the gas-phase oxidative addition Cu(hfac) + SiH2Cl2 → Cu(SiH2Cl)(hfac)Cl, hfac: hexafluoroacetylacetonate
functional: PW6B95-D3(BJ)//ωB97X-D3(BJ)
remark: the same calculation in ωB97M-V missed its lab check on activation energies
enthalpy barrier at 298 K with respect to the free reactants on the triplet potential energy surface: 171.9 kJ mol⁻¹

reaction of RhClF5 with HCl to form RhCl2F4 and HF in the gas phase
functional: PBE0-D3(BJ)//ωB97X-D3(BJ)
remark: the same calculation in ωB97M-V missed its lab check on activation energies
ΔH‡(298 K) from separated reactants on the quartet surface: -31.2 kJ mol⁻¹

SiH(CH2CH3)(CH3)2 + Zn(C2H5)2 → SiH(CH2CH3)2(CH3) + Zn(C2H5)(CH3) (gas-phase ligand exchange)
functional: PBE0-D3(BJ)//ωB97X-D3(BJ)
remark: not checked against measurements
activation enthalpy at 298 K relative to the separated reactants on the singlet surface: 175.1 kJ mol⁻¹

NiCl2 + GeH4 → NiHCl + GeH3Cl (gas-phase ligand exchange)
functional: CCSD(T)//ωB97X-D3(BJ)
remark: not checked against measurements; the saddle lies below the separated products; its basis overbinds saddles with such heavy atoms, so the barrier is probably too low
enthalpy barrier at 298 K with respect to the free reactants on the triplet potential energy surface: 67.8 kJ mol⁻¹

the gas-phase abstraction TiCpCl3 + SiCl3 → TiCpCl2 + SiCl4
functional: r2SCAN-D4//ωB97X-D3(BJ)
remark: the same calculation in ωB97M-V missed its lab check on activation energies
activation enthalpy at 298 K relative to the separated reactants on the doublet surface: -15.0 kJ mol⁻¹

PtCl2(CO)2 + Al(C2H5)3 → Pt(C2H5)Cl(CO)2 + Al(C2H5)2Cl (gas-phase ligand exchange)
functional: ωB97M-V//ωB97X-D3(BJ)
remark: not checked against measurements
activation enthalpy at 298 K relative to the separated reactants on the singlet surface: -10.8 kJ mol⁻¹

protonolysis of Si(CH3)2(N(CH3)2)(OH) by H2O in the gas phase, yielding Si(CH3)(N(CH3)2)(OH)2 and CH4
functional: r2SCAN-D4//ωB97X-D3(BJ)
remark: the same calculation in ωB97M-V missed its lab check on activation energies
activation enthalpy at 298 K relative to the separated reactants on the singlet surface: 153.5 kJ mol⁻¹

the gas-phase protolysis SiH2ClNH2 + NH3 → SiH2(NH2)2 + HCl
functional: ωB97M-V//ωB97X-D3(BJ)
remark: this method missed its lab check on activation energies; the saddle lies below the separated products
activation enthalpy at 298 K relative to the separated reactants on the singlet surface: 33.1 kJ mol⁻¹

reaction of W(CH3)6 with HBr to form W(CH3)5Br and CH4 in the gas phase
functional: r2SCAN-D4//ωB97X-D3(BJ)
remark: the same calculation in ωB97M-V missed its lab check on activation energies
activation enthalpy at 298 K relative to the separated reactants on the singlet surface: 24.4 kJ mol⁻¹

abstraction reaction ScBr3 + CH3 → ScBr2 + CH3Br in the gas phase
functional: PW6B95-D3(BJ)//ωB97X-D3(BJ)
remark: the same calculation in ωB97M-V missed its lab check on activation energies; the saddle lies below the separated products
activation enthalpy at 298 K relative to the separated reactants on the doublet surface: 55.2 kJ mol⁻¹

the gas-phase abstraction Ta(CH3O)5 + NH2 → Ta(CH3O)4(HCHO) + NH3
functional: ωB97M-V//ωB97X-D3(BJ)
remark: this method missed its lab check on activation energies
activation enthalpy at 298 K relative to the separated reactants on the doublet surface: -28.7 kJ mol⁻¹

Sn(CH3)4 + GeH4 → SnH(CH3)3 + GeH3CH3 (gas-phase ligand exchange)
functional: ωB97M-V//ωB97X-D3(BJ)
remark: not checked against measurements
activation enthalpy at 298 K relative to the separated reactants on the singlet surface: 280.7 kJ mol⁻¹

oxidative addition reaction RhCl(CO) + PH3 → RhH(PH2)Cl(CO) in the gas phase
functional: PBE0-D3(BJ)//ωB97X-D3(BJ)
remark: the same calculation in ωB97M-V missed its lab check on activation energies
activation enthalpy at 298 K relative to the separated reactants on the singlet surface: -82.4 kJ mol⁻¹

Ta(CH2)(CH3)2Cl2 + H2 abstraction channel of the gas-phase H + Ta(CH3)3Cl2 reaction
functional: PW6B95-D3(BJ)//ωB97X-D3(BJ)
remark: the same calculation in ωB97M-V missed its lab check on activation energies
activation enthalpy at 298 K relative to the separated reactants on the doublet surface: 19.8 kJ mol⁻¹

reaction of MoO2Cl2 with CH3SH to form MoO2(CH3S)Cl and HCl in the gas phase
functional: PBE0-D3(BJ)//ωB97X-D3(BJ)
remark: the same calculation in ωB97M-V missed its lab check on activation energies
activation enthalpy at 298 K relative to the separated reactants on the singlet surface: 39.7 kJ mol⁻¹

gas-phase protolysis Co(EtCp)2 + CH3OH → Co(CH3O)(EtCp) + EtCpH, EtCpH: 1-ethylcyclopentadiene
functional: PBE0-D3(BJ)//ωB97X-D3(BJ)
remark: the same calculation in ωB97M-V missed its lab check on activation energies; the saddle lies below the separated products
ΔH‡(298 K) from separated reactants on the quartet surface: 53.7 kJ mol⁻¹